Calculated properties

a single Au adatom on Cu(100) under 1.5% of biaxial tension by r²SCAN+rVV10 => distance to the closest Cu atom at the transition state for the easiest surface hop 2.43 angstrom, zTS − z_top(clean) for the lowest-barrier hop 1.99 angstrom, net atomic charge from Bader analysis at the saddle of the easiest hop -0.37 e, magnitude of the adatom's Hirshfeld spin moment at the transition state of the lowest-barrier hop 0.00 Bohr magnetons